a free-standing (111) film of 5 cation layers cut from rhombohedral (R3) HfO2, indexed on a 5.1 × 5.1 × 5.1 Å cell, with 1 × (OH⁻ added on the positive face and H⁺ added on the negative face) per 44 Å² cell, faces named by its polarization as cut by r2SCAN+rVV10 (remark: not checked against measurements; the film left that phase as it relaxed, and what it became depends on the search) => ⟨d(M–OH)⟩ for μ_2-OH on the P+ face 2.27 Å, mean Bader charge of μ_2-OH on the face at the positive end of the polarization -0.69 e